Simulation summary

When a Ge dangling bond (backed by three Si) near the interface of SiO2 on relaxed Si0.75Ge0.25(001) (0.6 Å into the Si0.75Ge0.25 from interface 2) is calculated with HSE06 hybrid DFT (remark: one site in one model; one charge is only metastable; this method failed its lab check on Si and SiC), the transition level above valence band of Si0.75Ge0.25 (+1/0) is -0.33 eV, the transition level below conduction band of Si0.75Ge0.25 (+1/0) is 1.34 eV, the transition level above valence band of amorphous SiO2 (+1/0) is 3.70 eV and the transition level below conduction band of amorphous SiO2 (+1/0) is 3.77 eV.
We ran HSE06 hybrid DFT on a near-interface hydrogen interstitial in HfO₂/SiO₂/strained Si₀.₇₅Ge₀.₂₅(001) (lattice-matched in plane to Si) (0.7 Å into the amorphous SiO2 from interface 4, the lower (001) face of Si0.75Ge0.25 against SiO2, bonded to 1 O at charge +1, bonded to 1 Si at charge -1) (remark: one site in one model; one charge is only metastable; the defect moves or rebonds away from this site; not converged with the cell's size; its depth differs with its charge; this method missed its lab check) and found that its transition level above valence band of Si0.75Ge0.25 (0/-1) is -0.87 eV, its transition level below conduction band of Si0.75Ge0.25 (0/-1) is 1.78 eV, its transition level above valence band of amorphous HfO2 (0/-1) is 2.64 eV, its transition level below conduction band of amorphous HfO2 (0/-1) is 2.91 eV, its transition level above valence band of amorphous SiO2 (0/-1) is 3.22 eV and its transition level below conduction band of amorphous SiO2 (0/-1) is 4.25 eV.